[HSE06] C in Fd-3m, Re on C's site, in its lowest form at each charge: (0/1-) thermodynamic transition level above the valence band edge = 3.23 eV, pressure coefficient of ε(0/-1) − EV = 1 meV/GPa, pressure dependence of the (0/-1) level depth below EC, d(EC − ET)/dP = 4 meV/GPa
[r2SCAN with HSE06 band edges] Cu2O in Pn-3m, substitutional Ta on the Cu site (Ta_{Cu}) (remark: spin-orbit coupling matters here, and is left out; less sure for a partly filled d or f shell): (0/1-) thermodynamic transition level above the valence band edge = 1.39 eV, (0/1-) thermodynamic transition level below the conduction band edge = 0.65 eV
[r2SCAN+rVV10] Sc on Mo's site in free-standing monolayer 2H-MoSe2 (remark: such values missed their lab check): (1-/2-) thermodynamic transition level above the valence band edge = 1.60 eV, (1-/2-) thermodynamic transition level below the conduction band edge = -0.03 eV, ε(-1/-2) − E_vac = -3.98 eV
[G0W0 from r2SCAN + r2SCAN relaxation energies] GaAl7N8 in Cm, substitutional Bi on the Ga site (Bi_{Ga}), chemically ordered alloy (remark: spin-orbit coupling matters here, and is left out; an unsure finite-size correction; the host's gap may be too narrow; not converged with the cell's size; not checked against measurements): (2+/1+) thermodynamic transition level above the valence band edge = 2.08 eV
[r2SCAN+rVV10] Au on Pt's site beside a vacancy of Se in free-standing monolayer 1T-PtSe2 (remark: an unsure charge correction; such values missed their lab check): (2+/1+) thermodynamic transition level above the valence band edge = -0.79 eV, (2+/1+) thermodynamic transition level below the conduction band edge = 2.36 eV, ε(+2/+1) − E_vac = -6.74 eV
[r2SCAN] extra Sb atom in organosilicate glass (SiCOH) with CH2 as a quarter of its bridges, mean of per-cell minimum-energy sites (remark: not checked against measurements; the glass is a bond-switching model): (1+/0) thermodynamic transition level above the valence band edge = 1.79 eV, (0/1-) thermodynamic transition level above the valence band edge = 4.10 eV
[DD-RSH-CAM] 4H-SiC, substitutional Sr on the Si site (Sr_{Si}), lattice site of multiplicity 2 and Wyckoff letter a, bonded to 4 C, bond lengths averaging 1.88 Å: (1-/2-) thermodynamic transition level above the valence band edge = 1.95 eV, (1-/2-) thermodynamic transition level below the conduction band edge = 1.39 eV
[r2SCAN+rVV10 + spin-orbit coupling] substrate-free 1L 2H-MoTe2 with one Pt adatom (remark: the same atoms are lower as another defect; such values missed their lab check): (0/1-) thermodynamic transition level above the valence band edge = 1.32 eV, (0/1-) thermodynamic transition level below the conduction band edge = -0.29 eV, ε(0/-1) − E_vac = -3.62 eV
[r2SCAN] c-BN, nitrogen–boron divacancy (V_{N}–V_{B}), energetically preferred configuration in each charge state (remark: not checked against measurements): (0/1-) thermodynamic transition level above the valence band edge = 1.58 eV, pressure coefficient of ε(0/-1) − EV = -30 meV/GPa, pressure dependence of the (0/-1) level depth below EC, d(EC − ET)/dP = 33 meV/GPa
[r2SCAN+rVV10 + spin-orbit coupling] F_S point defect in suspended monolayer 1T-ZrS2 (remark: a shallow level, mostly set by the cell's size; depends on the cell's size; such values missed their lab check): (1+/0) thermodynamic transition level above the valence band edge = 1.32 eV, (1+/0) thermodynamic transition level below the conduction band edge = 0.18 eV, ε(+1/0) − E_vac = -5.44 eV
[dielectric-dependent range-separated hybrid r2SCAN] substrate-free 1L 2H-MoS2 with one Mo adatom (remark: the same atoms are lower as another defect; such values missed their lab check): (1+/0) thermodynamic transition level above the valence band edge = 1.71 eV, (1+/0) thermodynamic transition level below the conduction band edge = 1.04 eV, ε(+1/0) − E_vac = -4.95 eV, (0/1-) thermodynamic transition level above the valence band edge = 2.55 eV, (0/1-) thermodynamic transition level below the conduction band edge = 0.21 eV, ε(0/-1) − E_vac = -4.11 eV
[G0W0 from r2SCAN + r2SCAN relaxation energies] C-type Y2O3, Pd at an interstitial site (Pd_{i}) (remark: a lower state may be missing; less sure for a partly filled d or f shell; an unsure finite-size correction; the host's gap may be too narrow; not converged with the cell's size; not checked against measurements): (4+/3+) thermodynamic transition level above the valence band edge = 0.85 eV
[HSE06] Si2ON2 in Cmc21, Mg on Si's site (remark: a charge may not be stable; the carriers may be the host's own; the host's gap may be too narrow): (2+/0) thermodynamic transition level above the valence band edge = 0.57 eV, (2+/0) thermodynamic transition level below the conduction band edge = 6.03 eV
[HSE06] β-Si3N4, substitutional O on the N site (O_{N}), Wyckoff position 2c, coordinated by 3 Si at an average distance of 1.73 Å (remark: the host's gap may be too narrow; this method missed its lab check): (1+/1-) thermodynamic transition level above the valence band edge = 3.94 eV, (1+/1-) thermodynamic transition level below the conduction band edge = 1.83 eV
[DD-r2SCAN] monoclinic HfO2, missing O atom neighboring substitutional Si on the Hf site (V_{O}–Si_{Hf}), energetically preferred configuration in each charge state (remark: not checked against measurements): (0/1-) thermodynamic transition level above the valence band edge = 4.95 eV, pressure coefficient of ε(0/-1) − EV = 13 meV/GPa, pressure dependence of the (0/-1) level depth below EC, d(EC − ET)/dP = -5 meV/GPa
[r2SCAN] monoclinic ZrO2, F at an interstitial site neighboring substitutional Ge on the Zr site (F_{i}–Ge_{Zr}), energetically preferred configuration in each charge state (remark: not checked against measurements): (1-/3-) thermodynamic transition level above the valence band edge = 3.18 eV, pressure coefficient of ε(-1/-3) − EV = 64 meV/GPa, pressure dependence of the (-1/-3) level depth below EC, d(EC − ET)/dP = -63 meV/GPa
[DD-r2SCAN] InGaZnO4 in P2/m, Zn on the Ga site neighboring Zn on the Ga site (Zn_{Ga}–Zn_{Ga}), cation-ordered cell, minimum-energy defect configuration for every charge state (remark: not checked against measurements): (1+/0) thermodynamic transition level above the valence band edge = 0.56 eV, pressure coefficient of ε(+1/0) − EV = -21 meV/GPa, pressure dependence of the (+1/0) level depth below EC, d(EC − ET)/dP = 44 meV/GPa
[dielectric-dependent range-separated hybrid r2SCAN] substrate-free 1L 2H-WSe2 with one Bi adatom (remark: such values missed their lab check): (1+/0) thermodynamic transition level above the valence band edge = 0.42 eV, (1+/0) thermodynamic transition level below the conduction band edge = 2.16 eV, ε(+1/0) − E_vac = -5.35 eV, (0/1-) thermodynamic transition level above the valence band edge = 2.63 eV, (0/1-) thermodynamic transition level below the conduction band edge = -0.05 eV, ε(0/-1) − E_vac = -3.14 eV
[HSE06] HfZrO4 in Cmmm, interstitial N (remark: a lower state may be missing; the host's gap may be too narrow; this method missed its lab check): (3+/2+) thermodynamic transition level above the valence band edge = 1.43 eV, (3+/2+) thermodynamic transition level below the conduction band edge = 3.88 eV, (1-/3-) thermodynamic transition level above the valence band edge = 3.47 eV, (1-/3-) thermodynamic transition level below the conduction band edge = 1.85 eV
[HSE06] hafnon (HfSiO4), substitutional B on the Si site (B_{Si}) (remark: a charge may not be stable; the carriers may be the host's own; the host's gap may be too narrow; not checked against measurements): (1+/0) thermodynamic transition level above the valence band edge = 1.05 eV, (1+/0) thermodynamic transition level below the conduction band edge = 6.17 eV
[r2SCAN] wurtzite GaN in P63mc, Ga on N's site, net spin 0 μB at charge +4 and 1 μB at charge +3 (remark: one charge is never the lowest (negative U); this method missed its lab check): (4+/3+) thermodynamic transition level above the valence band edge = 0.40 eV, (4+/3+) thermodynamic transition level below the conduction band edge = 1.97 eV
[r2SCAN] c-Si, F at an interstitial site neighboring a single vacancy (F_{i}–V_{Si}), energetically preferred configuration in each charge state (remark: the spin is unsure): (0/1-) thermodynamic transition level above the valence band edge = 0.69 eV, pressure coefficient of ε(0/-1) − EV = 18 meV/GPa, pressure dependence of the (0/-1) level depth below EC, d(EC − ET)/dP = -35 meV/GPa
[r2SCAN] substitutional N at the O site in a-InGaZnO with In:Ga:Zn = 5:1:3, O site originally coordinated by Ga (1.88 Å) and three In (2.16, 2.18 and 2.23 Å) (remark: a learned potential made the glass; not checked against measurements, and a related check on crystals missed; one site in one model): (1+/1-) thermodynamic transition level above the valence band edge = 0.64 eV
[HSE06] alpha-quartz SiO2, As at an interstitial site (As_{i}) (remark: a lower state may be missing; the host's gap may be too narrow; this method missed its lab check): (2-/3-) thermodynamic transition level above the valence band edge = 7.17 eV, (2-/3-) thermodynamic transition level below the conduction band edge = 0.66 eV